Calculated properties

* β-Si₃N₄(0001) (6.0 NH₂/nm², 6.0 NH/nm²), surface N atom (bonded to H and Si, and to Si of the adsorbate; 0.1 Å below the adsorbate-free surface's top heavy atom) beside the adsorbed product of the step N-H* + N-SiH(NMe2)2* → (N)2SiH(NMe2)* + HNMe2 (earlier: SiH(NMe2)3 binds at N-H and loses NMe2 as HNMe2), surface coverage 0.67 nm⁻²: r²SCAN+rVV10 (remark: the product may have lower forms) r(N-H) 1.01 Å, r(N-Si) 1.71 Å, N–Si bond length to the adsorbate 1.73 Å